Computed values

According to HSE06 hybrid DFT, Cu2HgSiSe4 in I-42m (-1.5% biaxial strain in the (001) plane) has a lowest optical phonon at the zone centre (negative if imaginary) of 38.28 cm⁻¹.